DFT results

When magnesium at the coincidence-lattice interface of rhodium (111) with the nitrogen-terminated (111) face of TiN (one solute per 1.00 nm² of interface, lattice-matched at 16:13 surface cells with a 13.9° twist, mismatch strain of -0.4% and -0.4% taken up by TiN) is calculated with r2SCAN meta-GGA (remark: not checked against measurements; an idealized interface, with no sites tried inside the TiN; the host has moments that may be an artifact), the surface segregation energy, substitutional solute in bulk Rh to the TiN fracture surface, negative if bound is -1.76 eV.
When Cr at the Σ5 (001) twist grain boundary in fcc Rh (Γ = 1/0.72 atoms/nm²) is calculated with r2SCAN meta-GGA (remark: not checked against measurements), the E_seg^FS (substitutional site in bulk Rh → most stable site on either fracture surface, negative = bound) is -0.22 eV.